DFT results

With DFT (r2SCAN), we obtain for Al4GeO8 in P21/c, #14 a bulk elastic modulus of 252 GPa.